Q: What does HSE06 give for a Ge_{Si}-C_{i} pair in silicon (charge -1, spin 1/2, about Cs symmetry, nucleus: Si with 1 C at 1.80 Å and 3 Si at 2.32 to 2.44 Å, 2.72 Å from the atom with the most spin)?
A: The atomic spin population (Voronoi partitioning) is 0.020 electrons, the s-projected spin magnetization within the atom's PAW sphere is 0.005 electrons, the site-projected net spin of p character (PAW sphere) is -0.002 electrons and the atomic d spin population ρd (PAW sphere) is 0.005 electrons.